Computed values

compound; system; functional; remark; nuclear quadrupole coupling constant C_Q of ¹⁷O [MHz]; asymmetry parameter η of the electric field gradient tensor
InGaZnO4 in the amorphous state; "O atom (bonded to 1 In and 2 Ga; 3.67 Å from the defect) at an O vacancy (charge +2; the missing O was bonded to 1 In, 2 Ga and 1 Zn; nearest metals Ga at 2.3 Å, In at 2.4 Å, Ga at 2.5 Å, Ga at 2.8 Å and Zn at 2.9 Å)"; DFT (r2SCAN); "such values missed their lab check; a learned potential made the glass"; 5.99; 0.21